r²SCAN gives AgCa7O16V8 in C2, monoclinic a formation enthalpy of -2.6 eV atom⁻¹. r²SCAN predicts that zircon terbium vanadate has a formation enthalpy of -3.3 eV atom⁻¹. r2SCAN+rVV10 predicts that CuIn5S8 in F-43m has a formation enthalpy of -0.8 eV atom⁻¹. r²SCAN gives AgCoHf4 in P4/mmm, tetragonal a formation enthalpy of -0.2 eV atom⁻¹. r²SCAN gives Ca2NbO6Y in P2_1/c, monoclinic a formation enthalpy of -3.4 eV atom⁻¹. r2SCAN+U gives Ca8PbZnFe6Si16O48 in C2 a formation enthalpy of -2.9 eV atom⁻¹. r²SCAN gives Heusler alloy GeRu2Ti a formation enthalpy of -0.8 eV atom⁻¹. r²SCAN predicts that ErN4Ta2 in Pnma, orthorhombic has a formation enthalpy of -1.5 eV atom⁻¹.